| Formula | Space group | Functional | ⟨d_NN⟩ for Hf [Å] |
|---|---|---|---|
| Hf2Ti2N | Cmmm | r2SCAN meta-GGA | 2.231 |